We ran MACE-MPA-0 (machine-learned potential) on monoclinic Rb$_{2}$Li$_{2}$ThO$_{4}$ (C2/m) and found that its mean atomic volume is 16.7 Å^3/atom.